Simulation summary

formula & case & functional & remark & result \\
\hline
the reactant complex of the gas-phase oxygen transfer Ru(CH2CHCHCH2)(CO)2 + N2O → RuO(CH2CHCHCH2)(CO)2 + N2 & singlet & ωB97X-D3(BJ) & - & entropy relative to the separated reactants at 298 K and 1 bar -141.8 J/(mol K); q$_{Hirshfeld}$ (first reactant fragment) -0.10 e \\
entrance-channel complex of the gas-phase WH$_3$Cl$_2$ + BH$_3$ → WH$_4$Cl + BH$_2$Cl exchange reaction & S = 1/2 & ωB97X-D3(BJ) & a structure keeps a stray imaginary mode & entropy relative to the separated reactants at 298 K and 1 bar -147.5 J/(mol K); W–B bond length (additional bond between the reactants) 2.19 Å; MBO(W–B) for the additional bond between reactants 1 and 2 0.60; H–B bond length (additional bond between the reactants) 1.29 Å; MBO(H–B) for the additional bond between reactants 1 and 2 0.58; q$_{Hirshfeld}$ (first reactant fragment) 0.07 e \\
pre-reaction complex of the gas-phase protolysis GaF$_3$ + HBr → GaBrF$_2$ + HF & in the singlet electronic state & ωB97X-D3(BJ) & - & entropy relative to the separated reactants at 298 K and 1 bar -109.1 J/(mol K); q$_{Hirshfeld}$ (first reactant fragment) -0.30 e \\
reactant complex for gas-phase oxidative addition of PH$_3$ to W(CO)$_5$ to give WH(PH$_2$)(CO)$_5$ & in the singlet electronic state & ωB97X-D3(BJ) & - & entropy relative to the separated reactants at 298 K and 1 bar -144.8 J/(mol K); q$_{Hirshfeld}$ (first reactant fragment) -0.20 e \\
pre-reaction complex of the gas-phase silylation NiCl$_2$ + SiH$_2$Cl$_2$ → Ni(SiHCl$_2$)Cl + HCl & in the S = 1 spin state & ωB97X-D3(BJ) & - & entropy relative to the separated reactants at 298 K and 1 bar -133.9 J/(mol K); Ni–Cl bond length (additional bond between the reactants) 2.39 Å; MBO(Ni–Cl) for the additional bond between reactants 1 and 2 0.41; q$_{Hirshfeld}$ (first reactant fragment) -0.16 e; excess of spin-up over spin-down electrons on the first reactant's atoms 1.94 \\
reactant complex of the gas-phase abstraction Co(tmeda)Cl2 + NH2 → Co(CH3N(CH2)CH2CH2N(CH3)CH3)Cl2 + NH3 & triplet; tmeda: tetramethylethylenediamine & ωB97X-D3(BJ) & spin-contaminated & entropy relative to the separated reactants at 298 K and 1 bar -170.5 J/(mol K); Co–N bond length (additional bond between the reactants) 1.92 Å; MBO(Co–N) for the additional bond between reactants 1 and 2 0.83; q$_{Hirshfeld}$ (first reactant fragment) 0.05 e; excess of spin-up over spin-down electrons on the first reactant's atoms 2.42 \\
reaction intermediate of MoO$_2$Br$_2$ + TiCl$_4$ → MoO$_2$BrCl + TiBrCl$_3$ (ligand exchange, gas phase) & singlet spin state, old bonds retained alongside the new & ωB97X-D3(BJ) & - & entropy relative to the separated reactants at 298 K and 1 bar -160.9 J/(mol K); q$_{Hirshfeld}$ (first reactant fragment) 0.04 e \\
product complex of the gas-phase silylation Rh(acac)(cod) + SiHCl3 → Rh(SiCl3)(cod) + Hacac & singlet; Hacac: acetylacetone (enol), acac: acetylacetonate, cod: 1,5-cyclooctadiene & ωB97X-D3(BJ) & - & entropy relative to the separated reactants at 298 K and 1 bar -159.9 J/(mol K); q$_{Hirshfeld}$ (first reactant fragment) 0.20 e \\
intermediate of the gas-phase reaction Hf(N(CH3)2)3Cp + cyclo[NHSiH2NHSiH2] → Hf(NHSiH2NHSiH2N(CH3)2)(N(CH3)2)2Cp & singlet, with both the old and the new bonds, off the path; second reactant: a molecular model of a silazane ring of two Si; surface modeled: silicon nitride & ωB97X-D3(BJ) & a structure keeps a stray imaginary mode & entropy relative to the separated reactants at 298 K and 1 bar -230.6 J/(mol K) \\
reactant complex of the gas-phase reaction Mo(MeCp)(CO)(NO) + Si(OH)3(Si(OH)3) → Mo(Si(OH)3)2(MeCp)(CO)(NO) & singlet; second reactant: a molecular model of an oxygen vacancy, which is an Si-Si bond; surface modeled: silica & ωB97X-D3(BJ) & - & entropy relative to the separated reactants at 298 K and 1 bar -214.2 J/(mol K); Mo–O bond length (additional bond between the reactants) 2.22 Å; MBO(Mo–O) for the additional bond between reactants 1 and 2 0.29; q$_{Hirshfeld}$ (first reactant fragment) -0.08 e \\
reactant complex of the gas-phase ligand exchange SiH(N(CH3)2)3 + Zn(C2H5)2 → SiH(CH2CH3)(N(CH3)2)2 + Zn(N(CH3)2)(C2H5) & in the singlet electronic state & ωB97X-D3(BJ) & - & entropy relative to the separated reactants at 298 K and 1 bar -200.3 J/(mol K); q$_{Hirshfeld}$ (first reactant fragment) 0.20 e \\
pre-reaction complex of the gas-phase protolysis In(CH$_3$)Cl$_2$ + HCl → InCl$_3$ + CH$_4$ & in the singlet electronic state & ωB97X-D3(BJ) & - & entropy relative to the separated reactants at 298 K and 1 bar -116.3 J/(mol K); q$_{Hirshfeld}$ (first reactant fragment) -0.15 e \\
intermediate of the gas-phase protolysis Ru(C2H5)Cp(CO)2 + CH3CH(CH3)OH → Ru(CH3CH(CH3)O)Cp(CO)2 + C2H6 & singlet, in which the incoming O or N is bound to a CO's carbon, off the path & ωB97X-D3(BJ) & - & entropy relative to the separated reactants at 298 K and 1 bar -182.4 J/(mol K); Ru–H bond length (additional bond between the reactants) 1.87 Å; MBO(Ru–H) for the additional bond between reactants 1 and 2 0.19; C–O bond length (additional bond between the reactants) 1.38 Å; MBO(C–O) for the additional bond between reactants 1 and 2 0.88; q$_{Hirshfeld}$ (first reactant fragment) 0.01 e \\
intermediate of the gas-phase ligand exchange Ru(acac)3 + BH3 → RuH(acac)2 + BH2OC(CH3)(CHC(CH3)(O)) & doublet, with both the old and the new bonds; acac: acetylacetonate & ωB97X-D3(BJ) & - & entropy relative to the separated reactants at 298 K and 1 bar -157.0 J/(mol K); Ru–B bond length (additional bond between the reactants) 2.57 Å; MBO(Ru–B) for the additional bond between reactants 1 and 2 0.27; q$_{Hirshfeld}$ (first reactant fragment) 0.25 e; excess of spin-up over spin-down electrons on the first reactant's atoms 1.00 \\
the reactant complex of the gas-phase protolysis InCl3 + CH3CH2OH → In(CH3CH2O)Cl2 + HCl & singlet & ωB97X-D3(BJ) & - & entropy relative to the separated reactants at 298 K and 1 bar -149.6 J/(mol K); q$_{Hirshfeld}$ (first reactant fragment) -0.25 e \\
product complex of the gas-phase ligand exchange Rh(Me-amd)(CO)2 + SiH2Cl2 → RhCl(CO)2 + SiH2ClN(C(CH3)(NCH3))(CH3) & singlet; Me-amd: N,N'-dimethylacetamidinate & ωB97X-D3(BJ) & - & entropy relative to the separated reactants at 298 K and 1 bar -178.9 J/(mol K); Rh–Si bond length (additional bond between the reactants) 3.02 Å; MBO(Rh–Si) for the additional bond between reactants 1 and 2 0.15; q$_{Hirshfeld}$ (first reactant fragment) 0.32 e \\
product complex of the gas-phase ligand exchange Ru(acac)2(CO)2 + AlH3 → RuH(acac)(CO)2 + AlH2(acac) & singlet; acac: acetylacetonate & ωB97X-D3(BJ) & - & entropy relative to the separated reactants at 298 K and 1 bar -158.3 J/(mol K); Ru–Al bond length (additional bond between the reactants) 2.73 Å; MBO(Ru–Al) for the additional bond between reactants 1 and 2 0.31; Ru–H bond length (additional bond between the reactants) 1.77 Å; MBO(Ru–H) for the additional bond between reactants 1 and 2 0.46; O–Al bond length (additional bond between the reactants) 2.00 Å \\
intermediate of the gas-phase protolysis ScCp3 + N2H4 → Sc(NH2NH)Cp2 + CpH & spin multiplicity 1, reacting bonds limited to the existing H-N and the new Sc-N & ωB97X-D3(BJ) & - & entropy relative to the separated reactants at 298 K and 1 bar -149.4 J/(mol K); d(C–H) of the shorter extra bond linking the two reactants 2.07 Å; bond order (Mayer) of the shorter extra carbon–hydrogen bond joining the two reactants 0.12; d(C–H) of the longer extra bond linking the two reactants 2.09 Å; MBO(C–H) for the longer additional inter-reactant bond 0.16; q$_{Hirshfeld}$ (first reactant fragment) -0.27 e \\
reaction intermediate of Co(CH$_2$CHCH$_2$)(CO)$_3$ + AlI$_3$ → CoI(CO)$_3$ + Al(CH$_2$CHCH$_2$)I$_2$ (ligand exchange, gas phase) & singlet spin state, old bonds retained alongside the new & ωB97X-D3(BJ) (ωB97X-V for some structures) & - & entropy relative to the separated reactants at 298 K and 1 bar -181.0 J/(mol K) \\
entrance-channel complex of the gas-phase YCl$_3$ + AlH(CH$_3$)$_2$ → YHCl$_2$ + Al(CH$_3$)$_2$Cl exchange reaction & in the singlet electronic state & ωB97X-D3(BJ) & - & entropy relative to the separated reactants at 298 K and 1 bar -178.1 J/(mol K); Y–C bond length (additional bond between the reactants) 2.43 Å; MBO(Y–C) for the additional bond between reactants 1 and 2 0.51; q$_{Hirshfeld}$ (first reactant fragment) -0.01 e \\
intermediate of the gas-phase ligand exchange Ir(cod)Cp + AlCl3 → Ir(cod)Cl + AlCpCl2 & singlet, with both the old and the new bonds; cod: 1,5-cyclooctadiene & ωB97X-D3(BJ) & - & entropy relative to the separated reactants at 298 K and 1 bar -180.7 J/(mol K); q$_{Hirshfeld}$ (first reactant fragment) 0.20 e \\
reactant complex of the gas-phase ligand exchange NiCl2 + SiH3N(CH3)2 → Ni(N(CH3)2)Cl + SiH3Cl & in the S = 1 spin state & ωB97X-D3(BJ) & - & entropy relative to the separated reactants at 298 K and 1 bar -161.2 J/(mol K); q$_{Hirshfeld}$ (first reactant fragment) -0.23 e; excess of spin-up over spin-down electrons on the first reactant's atoms 1.90 \\
entrance-channel complex of the protolysis HfI₄(g) + (CH₃)₂NNH₂(g) → Hf(CH₃N(CH₃)NH)I3(g) + HI(g) & in the singlet electronic state & ωB97X-D3(BJ) & - & entropy relative to the separated reactants at 298 K and 1 bar -174.9 J/(mol K); q$_{Hirshfeld}$ (first reactant fragment) -0.38 e \\
product complex formed when Zr(N(CH$_3$)$_2$)4 is protonolyzed by CH$_3$OH in the gas phase to Zr(N(CH$_3$)$_2$)3(CH$_3$O) and HN(CH$_3$)$_2$ & in the singlet electronic state & ωB97X-D3(BJ) & - & entropy relative to the separated reactants at 298 K and 1 bar -167.7 J/(mol K); q$_{Hirshfeld}$ (first reactant fragment) 0.13 e \\
reactant complex of the gas-phase abstraction Rh(EtCp)(CO)2 + H → Rh(cyclo[C(CH2CH2)CHCHCHCH])(CO)2 + H2 & S = 1/2 & ωB97X-D3(BJ) & - & entropy relative to the separated reactants at 298 K and 1 bar -86.4 J/(mol K); Rh–H bond length (additional bond between the reactants) 1.56 Å; MBO(Rh–H) for the additional bond between reactants 1 and 2 0.85; q$_{Hirshfeld}$ (first reactant fragment) 0.08 e; excess of spin-up over spin-down electrons on the first reactant's atoms 1.00 \\